Computed values

Lu₄SnC₂As (P6̄m2, no. 187) / PBEsol / C33: 200.8 GPa / C44: 67.96 GPa / Poisson's ratio ν_H in the Hill approximation: 0.227 / longitudinal wave velocity of the polycrystalline aggregate: 4.275 km/s / polycrystalline transverse sound velocity: 2.542 km/s / elastic-constant Debye temperature T_D: 314.2 K
MgLaRu2Ge2 (P4mm) / PBEsol / C33: 132.5 GPa / C44: 24.78 GPa / direction-averaged ω_p: 2.759 eV / in-plane Drude plasma frequency: 2.877 eV / intraband plasma frequency ω_p (E ∥ c): 2.507 eV / orientationally averaged ρλ figure of merit: 24.36 10⁻¹⁶ Ω m²
Cd₅MgSe₃Te₃ (P3m1, no. 156) / PBEsol / C33: 73.86 GPa / C44: 11.54 GPa / Poisson's ratio ν_H in the Hill approximation: 0.361 / longitudinal wave velocity of the polycrystalline aggregate: 3.410 km/s / polycrystalline transverse sound velocity: 1.589 km/s / elastic-constant Debye temperature T_D: 169.8 K
Ca₂PdAgP₂ (P6̄m2, no. 187) / PBEsol / C33: 91.36 GPa / C44: 32.46 GPa / direction-averaged ω_p: 3.995 eV / in-plane Drude plasma frequency: 4.889 eV / orientationally averaged ρλ figure of merit: 24.70 10⁻¹⁶ Ω m² / in-plane ρλ product: 16.58 10⁻¹⁶ Ω m²
Hf₂Nb₂CN₃ (P3̄m1, no. 164) / HSE06 / C33: 647.3 GPa / C44: 132.2 GPa / Poisson's ratio ν_H in the Hill approximation: 0.253 / longitudinal wave velocity of the polycrystalline aggregate: 6.939 km/s / polycrystalline transverse sound velocity: 3.993 km/s / elastic-constant Debye temperature T_D: 590.0 K
Mg₃GaN₃ (P4/mmm, no. 123) / HSE06 / C33: 280.8 GPa / C44: 9.30 GPa / Poisson's ratio ν_H in the Hill approximation: 0.346 / longitudinal wave velocity of the polycrystalline aggregate: 6.526 km/s / polycrystalline transverse sound velocity: 3.168 km/s / elastic-constant Debye temperature T_D: 462.8 K
Ti3MoCu2 (P-3m1) / PBEsol / C33: 269.3 GPa / C44: 33.96 GPa / direction-averaged ω_p: 3.803 eV / in-plane Drude plasma frequency: 3.796 eV / intraband plasma frequency ω_p (E ∥ c): 3.818 eV / orientationally averaged ρλ figure of merit: 10.01 10⁻¹⁶ Ω m²
Zr₃Au₃Cu₂ (P6̄2m, no. 189) / PBEsol / C33: 163.7 GPa / C44: 60.86 GPa / Poisson's ratio ν_H in the Hill approximation: 0.349 / longitudinal wave velocity of the polycrystalline aggregate: 4.278 km/s / polycrystalline transverse sound velocity: 2.062 km/s / elastic-constant Debye temperature T_D: 265.6 K
MgBe₄SSe₄ (I4̄m2, no. 119) / PBEsol / C33: 124.7 GPa / C44: 37.26 GPa / Poisson's ratio ν_H in the Hill approximation: 0.282 / longitudinal wave velocity of the polycrystalline aggregate: 5.740 km/s / polycrystalline transverse sound velocity: 3.161 km/s / elastic-constant Debye temperature T_D: 401.1 K
CaMg₂Pt₂ (I4/mmm, no. 139) / PBEsol / C33: 155.4 GPa / C44: 21.59 GPa / direction-averaged ω_p: 5.307 eV / in-plane Drude plasma frequency: 4.295 eV / intraband plasma frequency ω_p (E ∥ c): 6.899 eV / orientationally averaged ρλ figure of merit: 14.50 10⁻¹⁶ Ω m²
SrLa₂AlC (P4/mmm, no. 123) / HSE06 / C33: 90.93 GPa / C44: 29.24 GPa / Poisson's ratio ν_H in the Hill approximation: 0.265 / longitudinal wave velocity of the polycrystalline aggregate: 4.290 km/s / polycrystalline transverse sound velocity: 2.425 km/s / elastic-constant Debye temperature T_D: 261.2 K
MoCuZn (P4mm) / PBEsol / C33: 208.1 GPa / C44: 100.8 GPa / direction-averaged ω_p: 6.098 eV / in-plane Drude plasma frequency: 6.809 eV / intraband plasma frequency ω_p (E ∥ c): 4.336 eV / orientationally averaged ρλ figure of merit: 9.092 10⁻¹⁶ Ω m²
VTiCN (R3̄m, no. 166) / PBEsol / C33: 568.8 GPa / C44: 205.6 GPa / Poisson's ratio ν_H in the Hill approximation: 0.226 / longitudinal wave velocity of the polycrystalline aggregate: 10.09 km/s / polycrystalline transverse sound velocity: 6.003 km/s / elastic-constant Debye temperature T_D: 948.7 K
bismuth oxyselenide (Bi₂O₂Se) (I4/mmm, no. 139), under an applied pressure of 5 GPa / r2SCAN / C33: 157.7 GPa / C44: 24.02 GPa / Poisson's ratio ν_H in the Hill approximation: 0.333 / longitudinal wave velocity of the polycrystalline aggregate: 4.082 km/s / polycrystalline transverse sound velocity: 2.043 km/s / elastic-constant Debye temperature T_D: 261.8 K [measured: Bi2O2Se (I4/mmm) at ambient pressure: Poisson's ratio = 0.36, longitudinal speed of sound = 3541 m/s, transverse speed of sound = 1637 m/s]
Y₃PdAg₂ (P3̄m1, no. 164) / PBEsol / C33: 131.9 GPa / C44: 28.73 GPa / direction-averaged ω_p: 4.768 eV / intraband plasma frequency ω_p (E ∥ c): 4.544 eV / orientationally averaged ρλ figure of merit: 12.62 10⁻¹⁶ Ω m² / in-plane ρλ product: 12.13 10⁻¹⁶ Ω m²
BaO (P63/mmc) / PBEsol / C33: 114.2 GPa / C44: 26.94 GPa / Poisson's ratio ν_H in the Hill approximation: 0.392 [measured: BaO (rock salt, Fm-3m): Poisson's ratio = 0.287 (296 K, adiabatic, Hill average of single-crystal constants, ultrasonic pulse)]